Simulation summary

Compound; Space group; Case; Method; Remark; Result
C5 Pb1 Si4; R3m; -; r²SCAN; without LO-TO splitting; maximum zone-center phonon frequency (no LO-TO splitting) 944 1/cm
Ag3 Ti2; C2/m; -; GGA-PBEsol; -; "longitudinal wave speed c_L in a polycrystal 4.606 km/s; v_t (polycrystal) 2.212 km/s; Θ_D (elastic) 290.6 K"
KRbLaYTe3S; Pm; -; r²SCAN+rVV10; doubtful; effective mass of electrons 0.52 m0
As1 Bi1 Li2 O6; C2; -; SevenNet-0 (machine-learned potential); -; "isotropic shear modulus μ (Hill approximation) 29.06 GPa; Hill-averaged Young's modulus 77.16 GPa; Γ-point frequency of the computational cell's topmost phonon branch 615.9 1/cm; polycrystalline Poisson's ratio ν (Hill average) 0.328; longitudinal wave speed c_L in a polycrystal 4.558 km/s; v_t (polycrystal) 2.308 km/s"
Al3 Co2 Mg1; P4/mmm; -; MACE-MPA-0 (machine-learned potential); -; "isotropic shear modulus μ (Hill approximation) 59.76 GPa; Hill-averaged Young's modulus 151.0 GPa; stiffness matrix element C11 201.6 GPa; stiffness matrix element C12 69.00 GPa; stiffness matrix element C13 71.94 GPa; stiffness matrix element C33 141.5 GPa"
Li1 Ni1; R-3m; lattice parameters set to MgNi values; r²SCAN; -; "orientation-averaged ρλ product 12.21 10⁻¹⁶ Ω m²; in-plane ρ_0 × λ (⊥ c) 9.118 10⁻¹⁶ Ω m²; c-axis resistivity–mean free path product 37.83 10⁻¹⁶ Ω m²"
α-ThSi2-type LaSi2; -; -; r²SCAN+rVV10; -; cell volume per atom 21.7 Å3/atom
Bi1 H4 Mo1 Sr4; Cmmm; -; optB88-vdW; -; "electronic density of states near the Fermi level (within about 0.4 eV) 0.358 states/eV per atom; spin polarization near the Fermi level -21.14 %; maximum site-projected spin moment 3.515 μ_B"
LiZn2AlSe4; I-4; -; r²SCAN; -; "crystallographic density D_x 4.387 g/cm3; ⟨d_NN⟩ 2.429 Å; lattice parameter a 5.648 Å; c 11.40 Å; average Zn-site bond length (4 nearest neighbors) 2.462 Å"
Cs2 Se1; Fm-3m; -; HSE; -; calculated energy band gap 2.63 eV
ordered Mg0.6Zn0.4Se; I-4m2; +1% axial strain in the [110] direction; HSE; -; calculated energy band gap 2.97 eV
H1 Ir1 S2; P3m1; -; GGA-PBEsol; without LO-TO splitting; maximum zone-center phonon frequency (no LO-TO splitting) 2359 1/cm
N3 Nb2 Ti1; P6_3/mmc; -; SCAN; -; cell volume per atom 10.4 Å3/atom
As1 Na2 P1 S4; P1; +1% axial strain in the [001] direction; PET-MAD-S 1.6 (machine-learned potential); -; cell volume per atom 23.6 Å3/atom
ordered Ga0.5Al0.5N; P2/m; -; r²SCAN; -; "lowest Γ-point phonon frequency excluding acoustic modes (imaginary reported as negative) 156.1 1/cm; Tr(κ_L)/3 at 300 K 16.30 W m⁻¹ K⁻¹; average κ_L at 300 K (isotopically pure) 16.38 W m⁻¹ K⁻¹"
Cd1 Hg2 Mg1 Te4; P-42m; -; vdW-DF3-opt2; -; enthalpy of formation -0.34 eV atom⁻¹